Computed values

Calculations on a Si vacancy near the interface of SiO2 on relaxed Si0.5Ge0.5(001) (8.9 Å into the Si0.5Ge0.5 from interface 2, at a site bonded to 2 Ge + 2 Si) with r²SCAN (remark: one site in one model; one charge is only metastable; the same calculation in HSE06 missed its lab check) yield a transition level above valence band of Si0.5Ge0.5 (+1/0) of -0.21 eV.